Calculated properties

Formula & Case & Functional & Remark & Result \\
\hline
amorphous HfO2 with 6.7 OH per nm² & C atom (bonded to 3 H and Si) of intact adsorbed SiMeCl3, coverage 0.84 per nm² & r²SCAN ΔSCF on r²SCAN+rVV10 geometries & its lab check passed, but had no case like this; one small patch, and a learned potential made the glass; at best metastable, as a reacted form is lower; a bond of the surface opens & core-level C 1s binding energy (from the vacuum level of the adsorbate-free surface, calibrated to one measured line) 289.05 eV \\
bare Si(111), with adatoms and rest atoms (2×2) & C atom (in C2H6Ga; bonded to 3 H and Ga; one of 2 alike) of reacted GaMe3 (split into C2H6Ga (on Si) and CH3 (on Si)), 0.65 nm⁻² coverage & HSE06 ΔSCF on r²SCAN+rVV10 geometries & its lab check passed, but had no case like this; the real surface's full reconstruction is left out; other products may be lower & core-level C 1s binding energy (from the vacuum level of the adsorbate-free surface, calibrated to one measured line) 288.69 eV \\
adsorbate-free Cu (111) facet & C atom (bonded to N and 3 C) of intact adsorbed tBuNH2, 1.14 nm⁻² coverage & r²SCAN ΔSCF on r²SCAN+rVV10 geometries & its lab check passed, but had no case like this; the hole is probably overscreened in this small cell & core-level C 1s binding energy (from the Fermi level, calibrated to one measured line) 286.53 eV \\
hydroxylated alpha-phase Al$_2$O$_3$ (0001) with 15.3 × 10¹⁴ bridging OH groups per cm² & C atom (in C4H10AlO4; bonded to 2 O and 2 C) of the adsorbed product of the step O-AlMe(OiPr)* + O3 → O-AlMe(OCMe2-OOOH)* (earlier: AlMe2(OiPr) monomer binds at O-H and loses Me as CH4), 0.73 nm⁻² coverage & PBEsol ΔSCF on r²SCAN+rVV10 geometries & its lab check passed, but had no case like this; the product may have lower forms & core-level C 1s binding energy (from the vacuum level of the adsorbate-free surface, calibrated to one measured line) 291.92 eV \\
bare Ge(100), with buckled dimers (p(2×2)) & C atom (bonded to 3 F and C) of intact adsorbed CF3COOH, coverage 0.78 per nm² & HSE06 ΔSCF on r²SCAN+rVV10 geometries & less sure, as electrons probably drifted into a level that the hole pulls down & core-level C 1s binding energy (from the vacuum level of the adsorbate-free surface, calibrated to one measured line) 296.40 eV \\
hydroxylated monoclinic ZrO$_2$ ($\bar{1}$11) facet with 4.5 μ-OH groups per nm² & C atom (bonded to 3 C and Ru; one of 2 alike) of intact adsorbed Ru(EtCp)2, 0.75 nm⁻² coverage & r²SCAN ΔSCF on r²SCAN+rVV10 geometries & its lab check passed, but had no case like this & core-level C 1s binding energy (from the vacuum level of the adsorbate-free surface, calibrated to one measured line) 289.58 eV \\
α-cristobalite SiO2(101) with 4.9 single silanols per nm² & C atom (in C4H10AlO3; bonded to 2 H, O and C) of the adsorbed product of the step O-AlEt2* + O3 → O-AlEt(CH2CH2-OOOH)* (earlier: AlEt3 monomer binds at O-H and loses Et as C2H6), coverage 0.61 per nm² & PBEsol ΔSCF on r²SCAN+rVV10 geometries & its lab check passed, but had no case like this; the product may have lower forms & core-level C 1s binding energy (from the vacuum level of the adsorbate-free surface, calibrated to one measured line) 291.53 eV \\
adsorbate-free Co (0001) facet & C atom (bonded to 2 H and 2 C; one of 2 alike) of intact adsorbed BuSH, 1.19 nm⁻² coverage & PBEsol ΔSCF on r²SCAN+rVV10 geometries & its lab check passed, but had no case like this; at best metastable, as a reacted form is lower; the hole is probably overscreened in this small cell & core-level C 1s binding energy (from the Fermi level, calibrated to one measured line) 284.95 eV \\
β-Si$_3$N$_4$(0001) slab terminated by 6.0 NH$_2$ and 6.0 NH per square nanometer of surface & C atom (in a molecule with no bond to the surface; bonded to 3 H and O; one of 3 alike) of intact adsorbed Si(nPr)(OMe)3, 0.67 nm⁻² coverage & r²SCAN ΔSCF on r²SCAN+rVV10 geometries & its lab check passed, but had no case like this & core-level C 1s binding energy (from the vacuum level of the adsorbate-free surface, calibrated to one measured line) 291.41 eV \\
adsorbate-free Pt (111) facet & C atom (in CO; bonded to O, and to 3 Pt of the surface) of the adsorbed product of the step CCTBA → CO* + C11H10Co2O5* (CCTBA dissociates at its Co-C bond), 0.94 nm⁻² coverage & RPBE ΔSCF on r²SCAN+rVV10 geometries & its lab check passed, but had no case like this; the program warned about the relaxation's electronic state; the product may have lower forms & core-level C 1s binding energy (from the Fermi level, calibrated to one measured line) 285.68 eV \\
adsorbate-free cubic-phase TaN(100) with structural distortion & C atom (bonded to H and 2 C, and to Ta of the surface; one of 2 alike) of intact adsorbed thiophene, 0.65 nm⁻² coverage & r²SCAN ΔSCF on r²SCAN+rVV10 geometries & its lab check passed, but had no case like this; the thin slab distorts; the surface is metastable, as it has a lower form; the slab is probably too thin, so it may be 0.4 eV off & core-level C 1s binding energy (from the Fermi level, calibrated to one measured line) 284.81 eV \\
clean (11$\bar{2}$0) surface of the 4H polytype of SiC & C atom (bonded to 3 H and C) of intact adsorbed EtOH, 0.93 nm⁻² coverage & PBEsol ΔSCF on r²SCAN+rVV10 geometries & at best metastable, as a reacted form is lower & core-level C 1s binding energy (from the vacuum level of the adsorbate-free surface, calibrated to one measured line) 290.88 eV; core-level C 1s binding-energy shift (relative to the substrate's own line) 2.78 eV \\
Ir(111), with a quarter layer of O in fcc hollows (2×2) & C atom (in C4H11NSi; bonded to 2 H, N and C; one of 2 alike) of reacted SiH3(NEt2) (split into C4H11NSi (on Ir and O), OH (with O from the slab, with no bond to the surface) and H (on Ir)), coverage 0.98 per nm² & PBEsol ΔSCF on r²SCAN+rVV10 geometries & its lab check passed, but had no case like this; other products may be lower & core-level C 1s binding energy (from the Fermi level, calibrated to one measured line) 284.96 eV \\
bare TiN(100) & C atom (bonded to 3 H and N; one of 2 alike) of intact adsorbed SiH3(NMe2), coverage 0.86 per nm² & RPBE ΔSCF on r²SCAN+rVV10 geometries & its lab check passed, but had no case like this; the hole is probably overscreened in this small cell & core-level C 1s binding energy (from the Fermi level, calibrated to one measured line) 286.61 eV \\
adsorbate-free W (110) facet & C atom (in C4H10O2P; bonded to 2 H and 2 C; one of 2 alike) of reacted BuPO3H2 (split into C4H10O2P (on W) and OH (on W)), 0.67 nm⁻² coverage & PBEsol ΔSCF on r²SCAN+rVV10 geometries & its lab check passed, but had no case like this; other products may be lower & core-level C 1s binding energy (from the Fermi level, calibrated to one measured line) 284.53 eV \\
adsorbate-free Pd (111) facet & C atom (in C6H5CoO; bonded to O and Co, and to Pd of the surface) of the adsorbed product of the step CoCp(CO)2 → Co(C5H5)(CO)* + CO*, 0.95 nm⁻² coverage & r²SCAN ΔSCF on r²SCAN+rVV10 geometries & its lab check passed, but had no case like this; may be in another magnetic state; the product may have lower forms & core-level C 1s binding energy (from the Fermi level, calibrated to one measured line) 285.63 eV \\